Simulation summary

Task: estimate the transition-state theory on rev-vdW-DF2//r2SCAN+rVV10 result for the reaction O-H* + MoCl5 → O-MoCl4* + HCl at a full inhibitor layer of trimethoxy(propyl)silane (bound by Si(nPr)(OMe)3 + H* → SiC5H13O2* + CH4O; 1.8 per nm²), less one molecule per cell, on TiN(111) with θ(O) = 1 at the next N sites and θ(H) = 1/3 on top of the O (surface cell area 1.62 nm², p = 10 Pa) (remark: not checked against measurements; each molecule is taken to wait as the bound ion; the adsorbed precursor is ionized, so this holds only at about one per cell; with estimated vibrations).
Answer: Arrhenius activation energy at 400 °C, relative to the adsorbed state 0.74 eV and log10 of the surface reaction rate constant relative to the adsorbed state, k in s⁻¹, T = 400 °C 7.9